Calculated properties

| crystal | space group | theory | result |
|---|---|---|---|
| perovskite InLaO3 | - | r²SCAN shifted to the HSE06 gap | long-wavelength refractive index 2.04; electronic dielectric constant 4.18; refractive index at 589 nm 2.09; birefringence in the long-wavelength limit 0.031; double refraction for 589 nm light 0.032; Abbe no. 34 |
| RuPbLi2F8 | C2/m | r²SCAN shifted to the HSE06 gap | long-wavelength refractive index 1.64; electronic dielectric constant 2.69; refractive index at 589 nm 1.66; birefringence in the long-wavelength limit 0.094; double refraction for 589 nm light 0.103; photon energy at which the direct absorption coefficient reaches 1 μm⁻¹ 2.76 eV |